Calculated properties

* cobalt iron aluminum oxide CoFe4AlO8 (P-1): r²SCAN+U magnetic moment 0.1 Bohr magnetons per atom